DFT results

With r²SCAN+rVV10, we obtain for polar orthorhombic (Pca21) Hf0.5Zr0.5O2 with Ce on 12.5% of the cation sites (clamped to the polar phase's (001) plane at -2% biaxial strain, in its own lowest orientation, one quasi-random Hf14Zr14Ce4O64 cell) an average Bader charge per Ce atom of 2.41 e, an average Bader charge per Hf atom of 2.73 e, an average Bader charge per Zr atom of 2.69 e and an average Bader charge per O atom of -1.33 e.